Simulation summary

Within optB88-vdW//rev-vdW-DF2, MoNCl2(ads) on β-Mo2N(001) (Mo/N-term.) (remark: the same calculation in rev-vdW-DF2 missed its lab check) is found to have a formation energy (reference phases: Mo(s), HCl(g), NH3(g), H2(g)) of -3.24 eV.

Within HISS, V_O in a-In2O3 (site mean, E_F set to the CBM, μ = ½E(O2)) (remark: a learned potential made the glass; not checked against measurements) is found to have a defect formation energy, q = +2 of 2.92 eV.

interstitial H atom in the vicinity of the a-Al2O3/a-InGa3Zn2O8 interface (z = 3.0 Å into a-InGa3Zn2O8 (z = 0 at interface 2), nearest bonded atoms 1 O at q = +1, 1 Ga and 1 In at q = -1, ε_F = ε_VBM of a-InGa3Zn2O8, μ set by molecular H2) was studied in r2SCAN (remark: one site in one model; not converged with the cell's size; not checked against measurements), where its formation energy (q = -1) equals 3.44 eV.

Within RPBE//rev-vdW-DF2, CH2C(CH2)NH2 adsorbed on Al-terminated theta-CuAl2(001) (remark: the same calculation in rev-vdW-DF2 missed its lab check) is found to have a reaction energy to form it from the gases CH4, NH3 and H2 of 3.26 eV.

Within HSE06, the fluorine-on-oxygen substitutional defect in amorphous indium-gallium-zinc oxide (In:Ga:Zn molar ratio of 1:4:1) (averaged over sites, Fermi level at E_C, chemical potentials from ½F2 and ½O2) (remark: a learned potential made the glass; not checked against measurements) is found to have a defect formation energy, q = +1 of -0.39 eV.

Within rev-vdW-DF2, the CH2C(C)C(C)CHCHCC adsorbate on Ru(0001) (remark: this method missed its lab check) is found to have a formation energy w.r.t. CH4(g) + H2(g) of 9.20 eV.

Within rev-vdW-DF2, CH3N(CH)CH2 adsorbed on Ir(111) (remark: this method missed its lab check) is found to have a reaction energy to form it from the gases CH4, NH3 and H2 of 2.02 eV.

Within r²SCAN+rVV10//rev-vdW-DF2, Mo(CH3C(CH2)(CH3)N)((CH3)3CN)(N(CH3)2)2 adsorbed on Mo(321) (remark: the same calculation in rev-vdW-DF2 missed its lab check; some starts fell apart, so it may be short-lived) is found to have a formation energy (reference phases: Mo(s), CH4(g), NH3(g), H2(g)) of 6.20 eV.

self-trapped holes (a peroxide at charge +2) in amorphous InGaZnO4 (on atoms within a few Å of an O site at the top of the valence band, originally bonded to Ga at 1.87 Å, Zn at 1.94 Å, Zn at 2.07 Å, Fermi level at the conduction band minimum, against the perfect film) was studied in r2SCAN (remark: a learned potential made the glass; not checked against measurements, and a related check on crystals missed; one site in one model; the holes would rather be in the valence band), where its defect formation energy, q = +2 equals 2.74 eV.

Within RPBE//rev-vdW-DF2, the CH2C(O)CHC(CH)O adsorbate on Pt(111) (remark: the same calculation in rev-vdW-DF2 missed its lab check) is found to have a reaction energy to form it from the gases CH4, H2O and H2 of 8.37 eV.

Within r2SCAN, an H interstitial defect near the Al2O3–Al0.25Ga0.75N(0001) interface (5.0 Å into the amorphous Al2O3 from interface 1, the Ga face, (0001), of Al0.25Ga0.75N against Al2O3, bonded to 1 O at charge +1, bonded to 2 Al at charge -1, Fermi level at the VBM of Al0.25Ga0.75N, against H2 molecules) (remark: one site in one model; the H stays a proton, with its electrons on the stack's own atoms; not checked against measurements) is found to have a formation energy (q = 0) of 2.19 eV.

Within RPBE//rev-vdW-DF2, SiH2OCH(CH2N(CH3)2)(CH3) adsorbed on Cu(111) (remark: the same calculation in rev-vdW-DF2 missed its lab check) is found to have a formation energy w.r.t. CH4(g), NH3(g), H2O(g), SiH4(g) and H2(g) of 5.73 eV.